Calculated properties

Calculations on monoclinic Zr2Pt4S6AsSe5 (Cm) (far configuration) with PET-OMAD-S (machine-learned potential) (remark: doubtful: it includes the strain energy of another functional's geometry) yield a pair association energy (negative favors association) of 1.350 eV.

Calculations on gallium-site vanadium in beta-GaSe (1 in every 16 substituted) with rVV10 yield a ΔE_sub of 1.25 eV.

Calculations on orthorhombic Sr2Ga3 (Fdd2) with DFT-r2SCAN yield a mean atomic volume of 26.2 Å3/atom.

With HISS, we obtain for TaV2Ru (F-43m) a mean density of states in a window of roughly ±0.4 eV centred on EF of 0.674 states/eV per atom.

With DFT-PBEsol, we obtain for orthorhombic Ba4Cu4P2SbAs (Imm2) a heat of formation of -0.73 eV atom⁻¹.

With DFT-r2SCAN, we obtain for iridium-site platinum (13-fold site) in orthorhombic Ti5MnIr6 (Immm) (1 in every 12 substituted) a mean density of states in a window of roughly ±0.4 eV centred on EF of 0.614 states/eV per atom, a spin polarization around the Fermi energy of -13.74 %, a total spin moment ms of the cell of 5.79 Bohr magnetons and a maximum local spin moment of 3.875 Bohr magnetons.

With DFT-r2SCAN, we obtain for a neutral thorium interstitial in monoclinic Rb2CaThSe4 (P2/m) (periodic cell with 32 atoms) a maximum change in position of a host atom of 3.044 Å.

Calculations on a neutral scandium-on-germanium antisite defect in trigonal Sc3FeIn3Ge2 (P31m) (pure-element reservoirs, 27-atom supercell) with r2SCAN+rVV10 (remark: doubtful: it includes the strain energy of another functional's geometry) yield an E_f of 3.46 eV.

With MACE-MPA-0 (machine-learned potential), we obtain for a neutral strontium-site vacancy in cubic LiSr4B3N6 (Im-3m) (pure-element reservoirs, 28-atom supercell) an E_f of 3.66 eV.

With DFT-PBEsol, we obtain for a (001) film of ScZr2Fe (about 8 Å thick (on the ordered crystal's own axes), with Co for the outermost Fe) a mean density of states in a window of roughly ±0.2 eV centred on EF of 1.353 states/eV per atom, a spin polarization around the Fermi energy of -1.44 % and a maximum local spin moment of 0.447 Bohr magnetons.

With HSEsol, we obtain for an orthorhombic SnGe2(110) slab (Imma) (11.9 Å slab, dangling bonds saturated with H) a theoretical Eg of 1.24 eV.

Calculations on RbCaVCl6 (P312) with DFT-HSE06 yield a magnetic moment per atom of 0.22 Bohr magnetons per atom.

Calculations on nitrogen-site sulfur (site 2 of 5) in monoclinic In3Ga2N5 (Cm) (1 in every 15 substituted) with PBEsol+D3 yield a theoretical energy gap between occupied and unoccupied states of 0.000 eV.

Calculations on a neutral iron-on-yttrium antisite defect in rhombohedral LaY2Fe9 (R-3m) (periodic cell with 36 atoms) with HISS yield a mean density of states in a window of roughly ±0.4 eV centred on EF of 0.420 states/eV per atom, a spin polarization around the Fermi energy of -37.26 %, a total spin moment ms of the cell of 66.08 Bohr magnetons and a maximum local spin moment of 3.120 Bohr magnetons.

With DFT-HSE06, we obtain for a (001)-oriented slab of LaRhAl2 (~11 Å thick, indexed on the ordered crystal's axes, outermost Al replaced by In) a theoretical Eg of 0.00 eV.

With DFT-PBEsol, we obtain for a neutral La vacancy in LaRhAsO (P4/nmm) (32-atom cell) a mean density of states in a window of roughly ±0.4 eV centred on EF of 0.351 states/eV per atom.

Calculations on calcium-site magnesium in rhombohedral CaYS2 (R-3m) (1 in every 7 substituted) with PET-OMat-S (machine-learned potential) yield a ΔE_sub of 1.90 eV.

Calculations on Ba2Cu4AsSb3 (C222) with DFT (LDA) yield a mean density of states in a window of roughly ±0.4 eV centred on EF of 0.343 states/eV per atom.

Calculations on Ge substituting for Si (site 1 of 3) in Co2MoSi3 (R3m) (1 in 12) with r2SCAN+rVV10 yield a theoretical max. energy gap near EF of 0.330 eV and a theoretical energy gap between occupied and unoccupied states of 0.330 eV.

Calculations on the (100) surface of Ca2Zr3O8 (C2/m) (10.5 Å film) with DFT-PBEsol yield a theoretical Eg of 3.68 eV.

Calculations on neutral fluorine at an interstitial site in monoclinic Mg5VO6 (C2/m) (periodic cell with 36 atoms) with DFT-PBEsol yield a total spin moment ms of the cell of 8 Bohr magnetons and a maximum local spin moment of 2.256 Bohr magnetons.

With PET-OMat-S (machine-learned potential), we obtain for titanium-site vanadium in tetragonal TiTa2Nb5 (I4/mmm) (1 in every 4 substituted) a ΔE_sub of 0.11 eV.

With DFT-PBEsol, we obtain for orthorhombic PbSn3Te2Se2 (Cmmm) a mean atomic volume of 29.4 Å3/atom.

Calculations on a monoclinic Ta4W3(010) slab (Cm) (8.0 Å thin film) with DFT-HSE06 yield a mean density of states in a window of roughly ±0.2 eV centred on EF of 0.595 states/eV per atom.

Calculations on a trigonal Cr2Mn(10-10) slab (P-3m1) (10.2 Å thin film) with DFT-HSE06 yield a mean density of states in a window of roughly ±0.2 eV centred on EF of 0.651 states/eV per atom.

Calculations on a neutral aluminum-site vacancy (9-fold site) in tetragonal FeAl3Si2 (I4cm) (periodic cell with 24 atoms) with mBEEF yield a mean density of states in a window of roughly ±0.4 eV centred on EF of 0.300 states/eV per atom.

With DFT-r2SCAN, we obtain for silicon-site aluminum in orthorhombic MgScAu2Si2 (Amm2) (1 in every 8 substituted) a mean density of states in a window of roughly ±0.4 eV centred on EF of 0.338 states/eV per atom.

Calculations on the (110) surface of MgHfZrPd (P4mm) (6.9 Å film) with MGGAC yield a work function φ of 3.88 eV.

Calculations on monoclinic SrAl12 (C2/m) with DFT-r2SCAN yield a mean density of states in a window of roughly ±0.4 eV centred on EF of 0.393 states/eV per atom.

With rMS-RPBEl, we obtain for a neutral hafnium-site vacancy (site 3 of 3) in triclinic Hf3Ta3NbC7 (P1) (periodic cell with 28 atoms) a mean density of states in a window of roughly ±0.4 eV centred on EF of 0.228 states/eV per atom.

Calculations on Sr2Rh4Ga3Sn (P-4m2) with DFT-r2SCAN yield a mean density of states in a window of roughly ±0.4 eV centred on EF of 0.440 states/eV per atom.

Calculations on a tetragonal ScZrS(100) slab (P4/nmm) (7.2 Å thin film) with AM05 yield a mean density of states in a window of roughly ±0.2 eV centred on EF of 1.229 states/eV per atom.